DFT results

the reaction Al(C2H5)Cl* → Al(C2H5)* + Cl* on Al-terminated D023-ZrAl3(110) / r2SCAN+rVV10//rev-vdW-DF2 (remark: this method puts whole depositions too far uphill) / reaction energy for separately adsorbed reactants and products: -0.12 eV
breakdown of Hf(NH)F4 already adsorbed on Hf/N-terminated HfN(100) into HfF4* and NH* / RPBE//rev-vdW-DF2 (remark: this method puts whole depositions too far uphill) / reaction energy for separately adsorbed reactants and products: 1.78 eV
reaction Ru(dmpd)2* + H* → Ru(dmpd)* + Hdmpd* on Ru(10-11), Hdmpd: 2,4-dimethyl-1,3-pentadiene, dmpd: 2,4-dimethylpentadienyl / optB88-vdW//rev-vdW-DF2 (remark: this method puts whole depositions too far uphill) / reaction energy for separately adsorbed reactants and products: -3.22 eV
surface reaction cyclo[C(CHCH2)CCCHCH]* → cyclo[C(CHCH)CCCHCH]* + H* over the Al-terminated (100) plane of NiAl / r2SCAN+rVV10//rev-vdW-DF2 (remark: not checked against measurements) / reaction energy for separately adsorbed reactants and products: -0.12 eV